PBEsol on HSE06 geometries gives a monovacancy (V_Si) in elemental silicon (Si) (charge +1, spin 1/2, about D2d symmetry, nucleus: Si with 4 Si at 2.35 to 2.41 Å, 3.95 Å from the atom with the most spin, mean of 4 alike) (remark: the ground state is unsure; may not be the lowest state of this charge; not fully relaxed; not the lowest state that a search found) a Voronoi spin population of the atom of 0.006 electrons.
PBEsol on HSE06 geometries gives the complex formed by an As-on-Si substitution and a vacancy on the Si sublattice (As_Si–V_Si) in 4H-carborundum (4H polytype, charge -2, spin 1/2, on the quasi-cubic site of Si and the quasi-cubic site of Si, about C1 symmetry, nucleus: Si with 4 C at 1.83 to 1.91 Å, 1.83 Å from the atom with the most spin) a Voronoi spin population of the atom of 0.009 electrons.